DFT results

Al3Co3Si [R-3m] by r²SCAN → electronic DOS at the Fermi energy 0.36 per eV per atom
Cd2As3I [C2/c] by r²SCAN+rVV10 → me* 0.29 mₑ